Computed values

reaction Mo(N(CH3)2)4* → Mo(CH3NCH2)(N(CH3)2)3* + H* on Si-terminated tetragonal MoSi2(112) precovered with 4.8 H per nm², A = 1.65 nm² by harmonic transition-state theory on RPBE//rev-vdW-DF2 (remark: the surface itself rearranges; any barrier to entering the layer is left out; may be too fast, as any rise to the separated fragments isn't counted) -> log10(reaction probability per collision from the gas) at 300 °C, site blocking by the layer ignored -19.1
CO loss from Ru(CO)₅* to give Ru(CO)₄* and CO* on Ru(0001) with a pre-existing adlayer of 3.8 CO per nm², A = 1.59 nm² by harmonic transition-state theory on RPBE//rev-vdW-DF2 (remark: the saddle is mainly another motion than the bond's breaking; may be too fast, as any rise to the separated fragments isn't counted) -> log10(reaction probability per collision from the gas) at 300 °C, site blocking by the layer ignored 0.0